Calculated properties

| compound | symmetry | functional | bulk modulus under hydrostatic loading [GPa] |
|---|---|---|---|
| Zn2Te2O7 | P1 | r2SCAN meta-GGA | 62.1 |
| BaSrAg2In2 | #164 | r2SCAN meta-GGA | 30.2 |
| Heusler Co2VGa | - | r2SCAN meta-GGA | 211 |
| La5Ag4Ga | #123 | r2SCAN meta-GGA | 54.6 |